DFT results

Hg3Fr2I8 in No. 8 | r²SCAN+rVV10 | minimum Hg–I interatomic distance: 2.72 Å | minimum Fr–I interatomic distance: 3.93 Å
In2Ba3As4 in No. 15 | r²SCAN+SOC | spin-orbit-induced spin splitting in the valence band: 0.00 meV | k-linear spin-splitting coefficient of the valence band: 0.00 eV Å | spin splitting Δ_CB: 0.00 meV | conduction-band spin-splitting coefficient α: 0.00 eV Å
MgFeTiO4 in P4122 | HSE06 | computed lowest direct bandgap: 2.51 eV
Cs2KSb2Cl9 in P-3m1 | r²SCAN+rVV10 | hole eff. mass (ab plane): 1.8 m₀ | hole mass parallel to the c-axis: 0.54 m₀
RuLa3Ge2 in No. 62 | r2SCAN | number of electrons in occupied 5d states per La atom: 2.1 | lanthanum 5d band centre (filled states only, Fermi level at zero): -1.81 eV | number of electrons in occupied 4f states per La atom: 0.2 | lanthanum 4f band centre (filled states only, Fermi level at zero): -1.28 eV | number of electrons in occupied 4d states per Ru atom: 7.3 | ruthenium 4d band centre (filled states only, Fermi level at zero): -1.95 eV
SnNa8Si6O18 in No. 166 | r2SCAN | Pugh's ductility index (B/G): 1.95 | longitudinal speed of sound: 7.77 km/s | shear wave velocity: 4.29 km/s | average sound velocity: 4.78 km/s | θ_D: 621 K | theoretical minimum κ_L: 1.7 W/(m K)
Mg3Ag7In2 in I4/mmm | r2SCAN | reflectivity (450 nm): 71 % | reflectivity (550 nm): 61 % | reflectivity (633 nm): 52 % | reflectivity (650 nm): 51 %
TlMg3Li6 in No. 11 | r2SCAN | bare conduction-electron plasma energy E_p: 5.27 eV | lowest of the three principal unscreened plasma energies: 4.73 eV | ħω of the lowest plasmon: 10.05 eV | plasmonic quality factor −ε_1/ε_2 at 633 nm: 1.2 | fraction of incident sunlight absorbed by an opaque specimen: 21 % | light transmittance τ_v of a 10 nm layer: 32 %
SnInSe3 in No. 162 | r²SCAN+rVV10 shifted to the HSE06 gap | computed E_onset − E_g: 0.78 eV | threshold energy for direct absorption of 10 per micrometer: 2.09 eV | direct absorption coefficient at 589 nm: 10 per μm | photovoltaic efficiency limit of a 0.5 μm film from direct optical transitions: 11.5 %
SnCdTl2Cl6 in No. 148 | r²SCAN+rVV10 | conduction-band effective mass parallel to the ab plane: 0.44 m₀ | effective mass of electrons along the crystallographic c axis: 0.51 m₀
GaDy in No. 63 | r2SCAN | CIE L*: 72 | redness (a*): 0.00 | yellowness (b*): 7 | CIELAB chroma: 7
(C4H10N2)(C6H6O2) in P-1 | r²SCAN+rVV10 | linear pressure coefficient of E_g: -102 meV/GPa | computed volume deformation potential of the band gap a_V: 1.41 eV | computed direct band gap deformation potential ∂E_g,dir/∂ln V: 1.13 eV | modulus of hydrostatic compression: 13.8 GPa
Ac2Ge2O7 in No. 1 | r2SCAN | number of electrons in occupied 4p states per Ge atom: 1.0 | centroid of the occupied Ge 4p PDOS (E_VBM = 0): -3.52 eV | number of electrons in occupied 2p states per O atom: 4.9 | centroid of the occupied O 2p PDOS (E_VBM = 0): -1.84 eV
α-Be3N2 | r2SCAN | electron density-of-states effective mass: 0.60 m₀ | 300 K effective density of conduction-band states N_C: 1.2e+19 per cm³ | spacing of the two lowest CBs: 0.00 eV | hole eff. mass: 1.1 m₀ | m_h* (DOS): 3.4 m₀ | effective density of states in the valence band at 300 K: 1.6e+20 per cm³
InPt2La5 in No. 140 | r2SCAN | number of electrons in occupied 5d states per La atom: 2.1 | lanthanum 5d band centre (filled states only, Fermi level at zero): -1.83 eV | number of electrons in occupied 4f states per La atom: 0.2 | lanthanum 4f band centre (filled states only, Fermi level at zero): -1.71 eV | number of electrons in occupied 5d states per Pt atom: 8.9 | platinum 5d band centre (filled states only, Fermi level at zero): -3.58 eV
Zn2Pd3La in No. 191 | r2SCAN | volume: 18.0 Å^3/atom